Cu3Au2Zn6 (Imm2)
functional: r2SCAN meta-GGA
copper 3d density of states at the Fermi energy per eV per copper atom: 0.071
gold 5d density of states at the Fermi energy per eV per gold atom: 0.061
zinc 3d density of states at the Fermi energy per eV per zinc atom: 0.005

Ta3VRu (C2/m)
functional: r2SCAN meta-GGA
tantalum 5d density of states at the Fermi energy per eV per tantalum atom: 0.47
vanadium 3d density of states at the Fermi energy per eV per vanadium atom: 0.80
ruthenium 4d density of states at the Fermi energy per eV per ruthenium atom: 0.21

Y₃AuGe₃ (C2/m)
functional: r2SCAN meta-GGA
yttrium 4d density of states at the Fermi energy per eV per yttrium atom: 0.47
gold 5d density of states at the Fermi energy per eV per gold atom: 0.064
germanium 4s density of states at the Fermi energy per eV per germanium atom: 0.014
germanium 4p density of states at the Fermi energy per eV per germanium atom: 0.16

Pt₃Zn₃Ga (R3̄m)
functional: r2SCAN meta-GGA
platinum 5d density of states at the Fermi energy per eV per platinum atom: 0.20
zinc 3d density of states at the Fermi energy per eV per zinc atom: 0.005
gallium 4s density of states at the Fermi energy per eV per gallium atom: 0.071
gallium 4p density of states at the Fermi energy per eV per gallium atom: 0.33

Ti₄Sn₂N (I4/mmm)
functional: r2SCAN meta-GGA
titanium 3d density of states at the Fermi energy per eV per titanium atom: 1.12
tin 5s density of states at the Fermi energy per eV per tin atom: 0.015
tin 5p density of states at the Fermi energy per eV per tin atom: 0.18
nitrogen 2p density of states at the Fermi energy per eV per nitrogen atom: 0.094

Ni₃PtGa₂ (Cmmm)
functional: r2SCAN meta-GGA
nickel 3d density of states at the Fermi energy per eV per nickel atom: 0.55
platinum 5d density of states at the Fermi energy per eV per platinum atom: 0.37
gallium 4s density of states at the Fermi energy per eV per gallium atom: 0.063
gallium 4p density of states at the Fermi energy per eV per gallium atom: 0.16

Pd₅Pt₄In₄ (I4/m)
functional: r2SCAN meta-GGA
palladium 4d density of states at the Fermi energy per eV per palladium atom: 0.30
platinum 5d density of states at the Fermi energy per eV per platinum atom: 0.39
indium 5s density of states at the Fermi energy per eV per indium atom: 0.077
indium 5p density of states at the Fermi energy per eV per indium atom: 0.27

Cu₃Sn₃S₈ (R3̄m)
functional: r2SCAN meta-GGA
copper 3d density of states at the Fermi energy per eV per copper atom: 0.48
tin 5s density of states at the Fermi energy per eV per tin atom: 0.015
tin 5p density of states at the Fermi energy per eV per tin atom: 0.012
sulfur 3p density of states at the Fermi energy per eV per sulfur atom: 0.24

MgRhIrO₆ (P3̄1c)
functional: r2SCAN meta-GGA
rhodium 4d density of states at the Fermi energy per eV per rhodium atom: 1.06
iridium 5d density of states at the Fermi energy per eV per iridium atom: 1.01
oxygen 2p density of states at the Fermi energy per eV per oxygen atom: 0.43

VFe₂Ni (P4/mmm)
functional: r2SCAN meta-GGA
vanadium 3d density of states at the Fermi energy per eV per vanadium atom: 0.53
iron 3d density of states at the Fermi energy per eV per iron atom: 0.50
nickel 3d density of states at the Fermi energy per eV per nickel atom: 0.36

MnRhPt₃ (Cmcm)
functional: r2SCAN meta-GGA
manganese 3d density of states at the Fermi energy per eV per manganese atom: 0.26
rhodium 4d density of states at the Fermi energy per eV per rhodium atom: 1.38
platinum 5d density of states at the Fermi energy per eV per platinum atom: 0.78

Ca₂Ni₄InAs₃ (P4̄m2)
functional: r2SCAN meta-GGA
calcium 3d density of states at the Fermi energy per eV per calcium atom: 0.34
nickel 3d density of states at the Fermi energy per eV per nickel atom: 0.79
indium 5s density of states at the Fermi energy per eV per indium atom: 0.087
indium 5p density of states at the Fermi energy per eV per indium atom: 0.34
arsenic 4s density of states at the Fermi energy per eV per arsenic atom: 0.048
arsenic 4p density of states at the Fermi energy per eV per arsenic atom: 0.44

SmCrGe3 (P63/mmc)
functional: r2SCAN meta-GGA
samarium 5d density of states at the Fermi energy per eV per samarium atom: 0.21
chromium 3d density of states at the Fermi energy per eV per chromium atom: 0.42
germanium 4s density of states at the Fermi energy per eV per germanium atom: 0.027
germanium 4p density of states at the Fermi energy per eV per germanium atom: 0.12

Zr₆AlTe₂ (P6̄2m)
functional: r2SCAN meta-GGA
zirconium 4d density of states at the Fermi energy per eV per zirconium atom: 0.99
aluminum 3p density of states at the Fermi energy per eV per aluminum atom: 0.13
tellurium 5s density of states at the Fermi energy per eV per tellurium atom: 0.012
tellurium 5p density of states at the Fermi energy per eV per tellurium atom: 0.072

Ba₂Mn₂S₅ (P4/mmm)
functional: r2SCAN meta-GGA
barium 5d density of states at the Fermi energy per eV per barium atom: 0.056
manganese 3d density of states at the Fermi energy per eV per manganese atom: 0.24
sulfur 3p density of states at the Fermi energy per eV per sulfur atom: 0.42

Ti2VGa (P4/mmm)
functional: r2SCAN meta-GGA
titanium 3d density of states at the Fermi energy per eV per titanium atom: 1.34
vanadium 3d density of states at the Fermi energy per eV per vanadium atom: 1.22
gallium 4s density of states at the Fermi energy per eV per gallium atom: 0.010
gallium 4p density of states at the Fermi energy per eV per gallium atom: 0.22

La₂InSi₂ (P4/mbm)
functional: r2SCAN meta-GGA
lanthanum 5d density of states at the Fermi energy per eV per lanthanum atom: 0.51
lanthanum 4f density of states at the Fermi energy per eV per lanthanum atom: 0.084
indium 5s density of states at the Fermi energy per eV per indium atom: 0.22
indium 5p density of states at the Fermi energy per eV per indium atom: 0.20
silicon 3p density of states at the Fermi energy per eV per silicon atom: 0.22

Ca₂LaSb₂ (P3̄m1)
functional: r²SCAN+rVV10
lanthanum 5d density of states at the Fermi energy per eV per lanthanum atom: 1.55
lanthanum 4f density of states at the Fermi energy per eV per lanthanum atom: 0.17
calcium 3d density of states at the Fermi energy per eV per calcium atom: 0.63
antimony 5s density of states at the Fermi energy per eV per antimony atom: 0.004
antimony 5p density of states at the Fermi energy per eV per antimony atom: 0.048

Ta₂Zn₃Al (P6₃/mmc)
functional: r2SCAN meta-GGA
tantalum 5d density of states at the Fermi energy per eV per tantalum atom: 0.81
zinc 3d density of states at the Fermi energy per eV per zinc atom: 0.021
aluminum 3p density of states at the Fermi energy per eV per aluminum atom: 0.20

PrCr₂Si₂C (P4/mmm)
functional: r2SCAN meta-GGA
praseodymium 5d density of states at the Fermi energy per eV per praseodymium atom: 0.54
chromium 3d density of states at the Fermi energy per eV per chromium atom: 0.71
silicon 3p density of states at the Fermi energy per eV per silicon atom: 0.15
carbon 2p density of states at the Fermi energy per eV per carbon atom: 0.15

MgAuSb (F4̄3m)
functional: r2SCAN meta-GGA
gold 5d density of states at the Fermi energy per eV per gold atom: 0.043
antimony 5s density of states at the Fermi energy per eV per antimony atom: 0.037
antimony 5p density of states at the Fermi energy per eV per antimony atom: 0.11

Ca₂Ag₃In₂ (C2/m)
functional: r2SCAN meta-GGA
calcium 3d density of states at the Fermi energy per eV per calcium atom: 0.49
silver 4d density of states at the Fermi energy per eV per silver atom: 0.056
indium 5s density of states at the Fermi energy per eV per indium atom: 0.037
indium 5p density of states at the Fermi energy per eV per indium atom: 0.91

HfTiFe2 (Fm-3m)
functional: r2SCAN meta-GGA
hafnium 5d density of states at the Fermi energy per eV per hafnium atom: 0.11
titanium 3d density of states at the Fermi energy per eV per titanium atom: 0.17
iron 3d density of states at the Fermi energy per eV per iron atom: 0.13

La₅ScMg₂ (I4/mmm)
functional: r2SCAN meta-GGA
lanthanum 5d density of states at the Fermi energy per eV per lanthanum atom: 1.33
lanthanum 4f density of states at the Fermi energy per eV per lanthanum atom: 0.13
scandium 3d density of states at the Fermi energy per eV per scandium atom: 0.91